r²SCAN+U gives cobalt aluminate (Fd-3m) a magnetic moment per atom of 0.00 Bohr magnetons per atom.

r²SCAN+rVV10 gives PrGeBi (Cmcm) (remark: 4f moments left out) a magnetic moment per atom of 0.00 Bohr magnetons per atom.

r2SCAN meta-GGA predicts that VFe6Ge (R-3m) has a ⟨γ⟩_Wulff of 2.20 J/m^2, a flatness of the equilibrium crystal shape of 1.06, an elongation of the equilibrium morphology of 1, an ECS sphericity of 0.96 and a formation energy ΔEf for a 5 nm crystallite of 0.121 eV per atom.

vdW-DF3-opt2 gives hafnium tritelluride (P21/m) a formation energy of -0.62 eV per atom.